First-principles data

According to r2SCAN, the (001) surface of LiUN2 in I41/amd (8.3 Å film) has an E_vac − E_VBM of 2.26 eV.
According to r2SCAN+rVV10, the (100) AlMg2NaS4 surface in I-42m (12.0 Å thin film) has an E_vac − E_VBM of 6.36 eV.
At the HSE06+D3 level, a sheet of HfNa2I6 in R-3 (layer count 3) shows an E_vac − E_VBM of 7.10 eV.
According to r2SCAN+rVV10, a sheet of SiTe2 in P21/c (layer count 2) has an E_vac − E_VBM of 5.30 eV.
At the LDA level, the (010) Na2HOBr surface in P21/m (5.6 Å thin film) shows an E_vac − E_VBM of 5.15 eV.
According to HLE17, the (010) CdMg2O3 surface in Cc (15.1 Å thin film) has an E_vac − E_VBM of 6.63 eV.
According to LDA, the (101) Tl2PdBr2Cl4 surface in I4/mmm (11.3 Å thin film) has an E_vac − E_VBM of 6.91 eV.
At the HISS level, the (010) Al2AsSb surface in Pmc21 (21.7 Å thin film) shows an E_vac − E_VBM of 5.46 eV.
According to HISS, the (100) MnInF3 surface in C2/m (16.2 Å thin film) (remark: not the ground state) has an E_vac − E_VBM of 6.13 eV.
At the HISS level, the (100) GdFeO3-type MnBiO3 surface (5.6 Å thin film) (remark: doubtful: this k-mesh is coarse for a metal) shows an E_vac − E_VBM of 6.29 eV.
At the OFR2 level, the (10-11) HfCaO3 surface in R-3 (9.1 Å thin film) shows an E_vac − E_VBM of 5.03 eV.
At the MS0 level, a sheet of Sn2S3 shows an E_vac − E_VBM of 5.87 eV.
At the AM05 level, the (11-20) Ga3InPAs3 surface in R3m (10.1 Å thin film) shows an E_vac − E_VBM of 4.89 eV.
At the HSE06 level, the (10-11) Ga3Ba surface in P63/mmc (3.6 Å thin film) shows an E_vac − E_VBM of 4.00 eV.
According to r2SCAN, the (110) CrCs2F6 surface in Fm-3m (9.4 Å thin film) has an E_vac − E_VBM of 6.59 eV.
According to PBEsol, the (100) Cu2SrSiS4 surface in I-42m (15.3 Å thin film) has an E_vac − E_VBM of 4.78 eV.
According to rev-vdW-DF2, the (010) AuBaSbSe3 surface in P21/m (6.1 Å thin film) has an E_vac − E_VBM of 4.71 eV.
At the r2SCAN+D3(BJ) level, a sheet of Sn4GeSe10 in C2/m (thickness 1 layer) shows an E_vac − E_VBM of 6.22 eV.
At the TM level, the (010) Sn5Se4 surface in P21/c (11.4 Å thin film) shows an E_vac − E_VBM of 4.29 eV.
At the vdW-DF2 level, a sheet of SnZrSe4 in Imm2 (layer count 2) (remark: doubtful) shows an E_vac − E_VBM of 6.01 eV.
At the PBEsol level, the (100) surface of Mg2Cd3Se2Te3 in Imm2 (6.7 Å film) (remark: doubtful: the cells may differ in a second way, such as a distortion that only some of them made, so their differences needn't come from the stated change) shows an E_vac − E_VBM of 5.41 eV.
At the HSE12s level, the (100) Ca3N2 surface in C2/m (12.1 Å thin film) shows an E_vac − E_VBM of 2.85 eV.
According to r2SCAN, a sheet of TiHfSe4 has an E_vac − E_VBM of 5.64 eV.
At the PBEsol level, the (11-20) surface of AlB3N4 in R3m (6.7 Å film) shows an E_vac − E_VBM of 5.36 eV.
At the N12-SX level, a sheet of W2S2SeTe in Cm (thickness 1 layer) (remark: doubtful) shows an E_vac − E_VBM of 5.67 eV.
At the HSE06 level, the (101) surface of BaAl2Te4 in P4/nbm (7.8 Å film) shows an E_vac − E_VBM of 5.78 eV.
According to HSE03+SOC, the (11-20) Al3GaN3As surface in P3m1 (4.9 Å thin film) has an E_vac − E_VBM of 5.13 eV.
At the LDA level, the (100) surface of PbCd4Te5 in Imm2 (4.6 Å film) shows an E_vac − E_VBM of 5.66 eV.
According to PBEsol, the (100) GaInYN3 surface in P21 (10.6 Å thin film) has an E_vac − E_VBM of 5.76 eV.
At the LDA level, the (100) GaIn4NAs4 surface in I-4 (9.1 Å thin film) shows an E_vac − E_VBM of 5.01 eV.
According to EV93, the (100) surface of Li2O in P42/mnm (10.7 Å film) has an E_vac − E_VBM of 2.92 eV.
At the r2SCAN level, the (100) surface of Zn5S2Te3 in I-4m2 (8.2 Å film) shows an E_vac − E_VBM of 5.38 eV.